Simulation summary

Crystal	Space group	Method	Energy of formation [eV per atom]
Na2SiAsP	Ima2	DFT-r2SCAN	-0.50